{"formula": "Cs2RbI3", "sg": "Immm", "case": "(100) surface, 8.0 Å film", "xc": "HSE12s", "conduction band minimum below the vacuum level [eV]": 1.60}
{"formula": "ZrSnS3Se", "sg": "Pmn21", "xc": "HISS+SOC", "calculated lowest direct band-gap energy E_dir [eV]": 1.806}
{"formula": "W2SeTe3", "sg": "P-6m2, no. 187", "case": "neutral Se antisite on the Te site (site 2 of 3), periodic cell with 48 atoms", "xc": "DFT-HSE06", "calculated maximum gap around the Fermi energy [eV]": 0.460, "calculated HOMO-LUMO gap [eV]": 0.460}
{"formula": "CaPd4Ge2", "sg": "P42/mnm", "case": "Au substituting for Pd, 1 in 16", "xc": "DFT-r2SCAN", "lattice parameter a [Å]": 7.932, "c-axis length [Å]": 3.851, "average distance from the dopant site to its 9 nearest neighbors [Å]": 2.789, "atomic volume change ΔΩ/Ω_0 [%]": 0.747}
{"formula": "scandium monoselenide", "sg": "P-6m2, no. 187", "case": "Br atom occupying a Se lattice site, 1-in-18 replacement", "xc": "DFT-PBEsol", "mean density of states in a window of roughly ±0.4 eV centred on E_F [states/eV per atom]": 0.987}
{"formula": "Ca4Ag3Ge", "sg": "R-3m", "case": "neutral Ge-on-Ca antisite (8-fold site), 32-atom cell, from the pure elements", "xc": "MACE-MPA-0 (machine-learned potential)", "energy of formation [eV]": 1.28}
{"formula": "Ga2In3Sc3N8", "sg": "P2/m, no. 10", "case": "Sn atom occupying a Ga lattice site (site 2 of 2), 1-in-4 replacement", "xc": "DFT-HSE06", "remark": "doubtful: the cell isn't fully relaxed", "calculated maximum gap around the Fermi energy [eV]": 1.723, "calculated HOMO-LUMO gap [eV]": 0.000}
{"formula": "GaNi4Sc", "sg": "F-43m, no. 216", "case": "Mn atom occupying a Ni lattice site, 1-in-16 replacement", "xc": "DFT-HSE06", "mean density of states in a window of roughly ±0.4 eV centred on E_F [states/eV per atom]": 0.399, "degree of spin polarisation around E_F [%]": 5.88, "total spin magnetic moment of the cell [μB]": 9.516, "largest single-site spin moment (m_max) [μB]": 3.834}
{"formula": "TaVPd6", "sg": "P4/mmm", "case": "Zr substituting for Ta, 1 in 4", "xc": "DFT-r2SCAN", "remark": "doubtful: the average over energy may be far from the value at the Fermi level itself, and can even change the other way", "degree of spin polarisation around E_F [%]": 67.93}
{"formula": "Ga4AlBN4BiSb", "sg": "Cm, no. 8", "xc": "r2SCAN+SOC", "formation energy from the elements [eV atom⁻¹]": -0.03}
{"formula": "BiGaSr", "sg": "Pnma, no. 62", "xc": "DFT-PBEsol", "θ_D from elastic constants [K]": 160.4}
{"formula": "La3CoAl3Si2", "case": "(10-10) film, about 12 Å thick (on the ordered crystal's own axes), with Lu for the outermost La", "xc": "rMS-RPBEl", "work function [eV]": 3.36}